Computed values

## NiPtO3 (R-3), (11-20) surface, 10.3 Å film
r²SCAN+rVV10 results
remark: not the ground state
conduction band minimum below the vacuum level: 6.36 eV

## Hf1 S2, two-dimensional structure
r2SCAN results
conduction band minimum below the vacuum level: 5.03 eV

## Ba2 I1 P1 (R-3m, rhombohedral), (11-20) face, 9.4 Å thick film
r2SCAN results
conduction band minimum below the vacuum level: 1.48 eV

## As4 Si2 Sr3 (C2/c, monoclinic), (001) face, 9.3 Å thick film
mBEEF results
conduction band minimum below the vacuum level: 2.93 eV

## O2 Te1 U2 (I4/mmm, tetragonal), (101) face, 3.7 Å thick film
PBEsol+U results
conduction band minimum below the vacuum level: 1.87 eV

## In4 S1 Se3, neutral Se-site vacancy (site 3 of 6) in a sheet, supercell of 32 atoms
HSE06 results
remark: doubtful
conduction band minimum below the vacuum level: 4.74 eV

## Br1 Cl2 Rb1 Sr1 (P4/mbm, tetragonal), (100) face, 11.4 Å thick film
r2SCAN results
conduction band minimum below the vacuum level: 1.85 eV

## Ag2 Cl6 Hf1, Zn-for-Ag substitution in a sheet, 1/8 substitution
HSE06 results
conduction band minimum below the vacuum level: 3.85 eV

## Cd3 S2 Te1 (Imm2, orthorhombic), (010) face, 12.8 Å thick film
LDA results
conduction band minimum below the vacuum level: 4.60 eV

## hexagonal LaBr3, (0001) face, 20.0 Å thick film
LDA results
conduction band minimum below the vacuum level: 3.77 eV

## Mg1 O4 S1 (I41/amd, tetragonal), (110) face, 9.3 Å thick film
HSE06 results
conduction band minimum below the vacuum level: 2.12 eV

## Pt1 S10 Sn4 (C2/m, monoclinic), two-dimensional structure, 1L
N12 results
conduction band minimum below the vacuum level: 4.71 eV

## S1 Se1 Te1 Zn3 (Imm2, orthorhombic), (100) face, 6.1 Å thick film
LDA results
conduction band minimum below the vacuum level: 4.06 eV

## rock-salt NaH, (001) face, 14.3 Å thick film
r2SCAN results
conduction band minimum below the vacuum level: 0.60 eV

## O3 Pd1 Ra2 (Immm, orthorhombic), (001) face, 6.7 Å thick film
HSE12s results
remark: doubtful: this k-mesh is coarse for a metal
conduction band minimum below the vacuum level: 1.08 eV

## Hg1 Te3 Zn2 (Imm2, orthorhombic), (010) face, 19.7 Å thick film
vdW-DF3-opt2 results
conduction band minimum below the vacuum level: 4.44 eV

## Au2 K2 Te4 Th1 (C2/m, monoclinic), (100) face, 8.1 Å thick film
PBEsol results
conduction band minimum below the vacuum level: 3.86 eV

## H1 Hf1 I1 Te1 (R3m, rhombohedral), two-dimensional structure, 2-layer stack
r²SCAN+D3(BJ) results
remark: doubtful
conduction band minimum below the vacuum level: 2.38 eV

## As3 Ga1 In2 (Cmc21, orthorhombic), (100) face, 12.3 Å thick film
rMS-RPBEl results
conduction band minimum below the vacuum level: 3.90 eV

## Mg2 Te3 Zn1 (Cc, monoclinic), (010) face, 13.4 Å thick film
rev-vdW-DF2 results
conduction band minimum below the vacuum level: 3.74 eV

## Rb2CdSnCl6 (R-3), (10-10) surface, 6.6 Å film
TASK results
conduction band minimum below the vacuum level: 2.09 eV

## Sb3AsS6 (Pmc21), sheet, 2 layers
rev-vdW-DF2 results
remark: doubtful
conduction band minimum below the vacuum level: 5.04 eV

## La1 O1 P1 Zn1 (P4/nmm, tetragonal), (101) face, 10.9 Å thick film
r2SCAN results
conduction band minimum below the vacuum level: 1.57 eV

## Be1 Se1 Te2 Zn2 (P3m1, trigonal), (11-20) face, 6.1 Å thick film
r2SCAN results
conduction band minimum below the vacuum level: 3.69 eV